DFT results

With BEEF-vdW, we obtain for NaSc3Ga4Hf2N10 in R3m (compare: mixture) an energy of formation ΔEf at the BEEF-vdW level of -1.113 eV/atom, a BEEF-vdW ensemble spread in E_form of 0.188 eV/atom, an ensemble error estimate for the energy with respect to the mixture of competing phases of 2 meV per atom and an ensemble probability of stability against decomposition into its competing phases of 0.00 %.
Calculations on PrC12Br2 in C2/m (compare: mixture) with BEEF-vdW yield an energy of formation ΔEf at the BEEF-vdW level of -0.325 eV/atom, a BEEF-vdW ensemble spread in E_form of 0.023 eV/atom, an ensemble error estimate for the energy with respect to the mixture of competing phases of 6 meV per atom and an ensemble probability of stability against decomposition into its competing phases of 0.00 %.
Calculations on Sc3Zr2N in P63/mmc (compare: mixture) with BEEF-vdW yield an energy of formation ΔEf at the BEEF-vdW level of -0.592 eV/atom, a BEEF-vdW ensemble spread in E_form of 0.091 eV/atom, an ensemble error estimate for the energy with respect to the mixture of competing phases of 18 meV per atom and an ensemble probability of stability against decomposition into its competing phases of 0.00 %.
Calculations on Zr4As3 in I-43d (compare: mixture) with BEEF-vdW yield an energy of formation ΔEf at the BEEF-vdW level of -0.999 eV/atom, a BEEF-vdW ensemble spread in E_form of 0.159 eV/atom, an ensemble error estimate for the energy with respect to the mixture of competing phases of 25 meV per atom and an ensemble probability of stability against decomposition into its competing phases of 5 %.
With BEEF-vdW, we obtain for Mn4ScN5 in R-3m (compare: mixture) an energy of formation ΔEf at the BEEF-vdW level of -0.523 eV/atom, a BEEF-vdW ensemble spread in E_form of 0.233 eV/atom, an ensemble error estimate for the energy with respect to the mixture of competing phases of 4 meV per atom and an ensemble probability of stability against decomposition into its competing phases of 0.00 %.
Calculations on Mg3Ga10As12 in P3m1 (compare: mixture) with BEEF-vdW yield an energy of formation ΔEf at the BEEF-vdW level of -0.373 eV/atom, a BEEF-vdW ensemble spread in E_form of 0.080 eV/atom, an ensemble error estimate for the energy with respect to the mixture of competing phases of 6 meV per atom and an ensemble probability of stability against decomposition into its competing phases of 0.00 %.
With BEEF-vdW, we obtain for SrSc34O5N30 in I4/m (compare: mixture) an energy of formation ΔEf at the BEEF-vdW level of -2.050 eV/atom, a BEEF-vdW ensemble spread in E_form of 0.264 eV/atom, an ensemble error estimate for the energy with respect to the mixture of competing phases of 3 meV per atom and an ensemble probability of stability against decomposition into its competing phases of 0.00 %.